Computed values

1. Pd2CuO5 in C2/c, No. 15: r2SCAN+U enthalpy of formation -0.54 eV per atom
2. V3Mg2O8 in C2/m, No. 12: r2SCAN+U largest sphere-integrated spin magnetisation 0.81 μ_B
3. Co3ErP2 in Pmmn, No. 59: r²SCAN Bader volume averaged over Er sites 13.5 Å^3, Bader volume averaged over Co sites 11.1 Å^3, Bader volume averaged over P sites 14.8 Å^3
4. AuCuIrMg3Y3 in P-6, No. 174: r²SCAN plasma energy 3.43 eV, √⟨v_F²⟩ 3.33 ×10⁵ m/s, bulk resistivity × electron mean free path 15.8 ×10⁻¹⁶ Ω m², lowest plasma frequency ω_p 2.71 eV, maximum plasma frequency 4.55 eV, ρλ product along the best axis 9.22 ×10⁻¹⁶ Ω m²
5. Ni12FeSb3 in P4/mmm, No. 123: r²SCAN NN Fe–Ni separation 2.47 Å, first-neighbor distance r(Ni–Ni) 2.47 Å, NN Ni–Sb separation 2.59 Å
6. Al4Sr10Si6O in Immm, No. 71: r²SCAN aluminum electric field gradient (V_zz) 2.53 ×10²¹ V/m², asymmetry parameter of the electric field gradient at Al 0.19, unsigned quadrupole coupling constant (QCC) of Al 8.98 MHz, max. NQR freq. (Al) 2.67 MHz, oxygen electric field gradient (V_zz) 4.43 ×10²¹ V/m², asymmetry parameter of the electric field gradient at O 0.69
7. TbH2 in Fm-3m: r²SCAN reflection dip wavelength λ_dip 700 nm, reflectance at the local minimum of the reflection spectrum 1 %
8. GaNiNa2O4 in P2/m, No. 10: r2SCAN+U effective mass of electrons along the crystallographic b axis 1.1 mₑ, electron m* at 5° relative to the a axis 1.8 mₑ, electron effective mass m_e* at 5° from the (001) normal 3.4 mₑ
9. V2ScCs3O8 in P-3m1, No. 164: HSE06 calculated E_gap 4.70 eV
10. TiSc2Te4 in C2/m, No. 12: r2SCAN+rVV10 effective mass m_n* for electrons 4° away from the c axis 0.52 mₑ, effective mass of electrons along the crystallographic b axis 1.1 mₑ, effective mass of electrons at an angle of 4° to the normal of the (100) plane 1.3 mₑ
11. Ru3CrV4 in Pmmm, No. 47: r²SCAN real permittivity ε′ at 633 nm 17, imaginary permittivity ε″ at 633 nm 36
12. Cu6Zn2Ga in C2/m: r²SCAN reflectance at 450 nm 58 %, reflectance at 550 nm 62 %, reflectance at 633 nm 80 %, reflectance at 650 nm 82 %